DFT results

r2SCAN+rVV10 predicts that orthorhombic BiCSbY₄ (space group Cmcm, No. 63) has a mean Bader atomic volume of yttrium of 17.4 Å3, a mean Bader atomic volume of carbon of 18.0 Å3, a mean Bader atomic volume of bismuth of 47.1 Å3 and a mean Bader atomic volume of antimony of 46.5 Å3.
r2SCAN gives rhombohedral HfMgS₆Sc₂ (space group R3, No. 146) a mean Bader atomic volume of magnesium of 5.8 Å3, a mean Bader atomic volume of scandium of 10.2 Å3, a mean Bader atomic volume of hafnium of 12.3 Å3 and a mean Bader atomic volume of sulfur of 28.6 Å3.
r2SCAN predicts that orthorhombic CaLaPt₂ (space group Amm2, No. 38) has a mean Bader atomic volume of calcium of 13.6 Å3, a mean Bader atomic volume of lanthanum of 21.9 Å3 and a mean Bader atomic volume of platinum of 30.3 Å3.
r2SCAN gives IrSbTe (space group P213) a mean Bader atomic volume of iridium of 21.2 Å3, a mean Bader atomic volume of antimony of 21.4 Å3 and a mean Bader atomic volume of tellurium of 24.4 Å3.
r2SCAN gives Rh3Pt3B2 (space group Cmcm) a mean Bader atomic volume of rhodium of 14.0 Å3, a mean Bader atomic volume of platinum of 16.3 Å3 and a mean Bader atomic volume of boron of 6.1 Å3.
r2SCAN gives Rb2In2B2P4O16(OH)2 (space group P-1) a mean Bader atomic volume of rubidium of 24.8 Å3, a mean Bader atomic volume of indium of 11.5 Å3, a mean Bader atomic volume of hydrogen of 2.5 Å3, a mean Bader atomic volume of boron of 1.1 Å3, a mean Bader atomic volume of phosphorus of 2.8 Å3 and a mean Bader atomic volume of oxygen of 15.6 Å3.
r2SCAN predicts that monoclinic Na₄P₄O₈N₄H₄·2H₂O (space group C2/c, No. 15) has a mean Bader atomic volume of sodium of 8.8 Å3, a mean Bader atomic volume of phosphorus of 3.1 Å3, a mean Bader atomic volume of oxygen of 18.4 Å3, a mean Bader atomic volume of nitrogen of 16.4 Å3 and a mean Bader atomic volume of hydrogen of 2.4 Å3.
r2SCAN+rVV10 predicts that monoclinic Ag₂I₃Na (space group Cc, No. 9) has a mean Bader atomic volume of sodium of 11.1 Å3, a mean Bader atomic volume of silver of 25.8 Å3 and a mean Bader atomic volume of iodine of 52.2 Å3.